Calculated properties

At the SevenNet-l3i5 (machine-learned potential) level, ScInSi₂O₇ in C2, monoclinic (under biaxial strain of +2% in the (001) plane) shows a cell volume per atom of 12.4 A^3/atom.